First-principles data

We ran dielectric-dependent PBE0 on amorphous Al0.9Ga0.1O1.5 on Si (remark: a learned potential made the glass; this method failed its lab check) and found that its calculated band gap of the dielectric is 6.798 eV.

When the wurtz-stannite Cu2MgSiS4(110)/rhombohedral Sr2NBr(10-11) interface is calculated with r2SCAN+rVV10, the ideal work of separation is 0.61 J m-2, the d_min (film–substrate) is 2.01 angstrom and the interface dipole barrier is 0.85 eV.

When 4H-SiC with an a-Ta0.7Ga0.3O2.2 overlayer is calculated with dielectric-dependent PBE0 (remark: a learned potential made the glass), the calculated band gap of the dielectric is 6.054 eV.

When HfSe2 monolayer contacted by PtTe is calculated with r2SCAN+rVV10, the unrelaxed W_sep is 0.293 J m-2, the monolayer–substrate separation is 3.45 angstrom, the WF of the contact is 4.742 eV and the sheet-induced vacuum level shift is 0.274 eV.

We ran r2SCAN+rVV10 with HSE06 band edges on tetragonal ZnGa2Se4(001) on cubic SrN2O6(100) and found that its E_v(ZnGa2Se4) - E_v(SrN2O6) is 3.48 eV and its E_c(ZnGa2Se4) - E_c(SrN2O6) is 0.13 eV.

We ran r2SCAN+rVV10 on the orthorhombic ScAlN2(010) [wurtzite (10-10)]/cubic InP(110) interface and found that its ideal work of separation is 1.24 J m-2, its d_min (film–substrate) is 1.76 angstrom and its interface dipole barrier is -2.68 eV.

We ran r²SCAN on Hf deposited on GaAs(100) and found that its specific interface energy γ_i is -0.65 J m-2.

When the junction between Si0.40625Ge0.59375 and Si, strained to Ge (001) is calculated with HSE06 + spin-orbit coupling, the E_c(Si) - E_c(Si0.40625Ge0.59375) is -0.527 eV, the E_v(Si0.40625Ge0.59375) - E_v(Si) is 0.285 eV, the calculated energy gap of Si0.40625Ge0.59375 is 0.710 eV and the calculated energy gap of Si is 0.469 eV.

We ran r2SCAN+rVV10 with HSE06 band edges on hexagonal InGaO3(0001) on spinel Ag2MoO4(111) and found that its E_v(InGaO3) - E_v(Ag2MoO4) is -1.76 eV and its E_c(InGaO3) - E_c(Ag2MoO4) is -1.96 eV.

When the TiN(001)–YF3(111) interface is calculated with r2SCAN+rVV10 with HSE06 band edges, the n-SBH is 2.52 eV.

We ran r2SCAN+rVV10 with HSE06 band edges on hexagonal YCuO2(10-10) on cubic AlP(110) and found that its E_v(YCuO2) - E_v(AlP) is -0.63 eV and its E_c(YCuO2) - E_c(AlP) is 1.03 eV.

When the orthorhombic CoAsS(010)/monoclinic InGa3N4(010) [wurtzite (11-20)] interface is calculated with r2SCAN+rVV10, the ideal work of separation is 2.09 J m-2, the d_min (film–substrate) is 2.08 angstrom and the interface dipole barrier is 0.31 eV.